{"compound": "monoclinic HfO2", "space_group": "P21/c", "system": "Nb-Al pair (Nb(Hf)–Al(Hf)), charge +1, spin 1/2, about C1 symmetry, nucleus: O with 3 Hf at 2.03 to 2.16 Å, 2.76 Å from the atom with the most spin", "method": "HSE06", "remark": "a lower, rearranged state exists", "¹⁷O isotropic hyperfine coupling constant [MHz]": -8.66, "axial component of the ¹⁷O hyperfine tensor, (A∥ − A_iso)/2 [MHz]": -7.20, "¹⁷O quadrupolar coupling constant C_Q [MHz]": 1.30, "EFG asymmetry parameter η": 0.70, "N↑ − N↓ in the atom's Voronoi cell [electrons]": 0.040, "site-projected net spin of s character (PAW sphere) [electrons]": 0.001}
{"compound": "α-Al2O3", "space_group": "R-3c", "system": "C on Al's site next to Mg on Al's site, charge -1, spin 1/2, about C1 symmetry, nucleus: O with 1 C at 1.40 Å and 3 Al at 1.93 to 2.23 Å, 1.4 Å from the atom with the most spin", "method": "DD-PBE0 on HSE06 geometries", "¹⁷O isotropic hyperfine coupling constant [MHz]": -36.5, "axial component of the ¹⁷O hyperfine tensor, (A∥ − A_iso)/2 [MHz]": -12.2, "¹⁷O quadrupolar coupling constant C_Q [MHz]": -9.51, "N↑ − N↓ in the atom's Voronoi cell [electrons]": 0.060}
{"compound": "monoclinic ZrO2", "system": "In incorporated on the Zr sublattice, charge 0, spin 1/2, about C1 symmetry, nucleus: O with 2 Zr at 2.02 to 2.15 Å and 1 In at 2.12 Å, 3.04 Å from the atom with the most spin", "method": "r²SCAN on HSE06 geometries", "remark": "a lower, rearranged state exists; in a test radical the isotropic part was over 25% off the all-electron value", "¹⁷O isotropic hyperfine coupling constant [MHz]": -3.10, "axial component of the ¹⁷O hyperfine tensor, (A∥ − A_iso)/2 [MHz]": -4.20}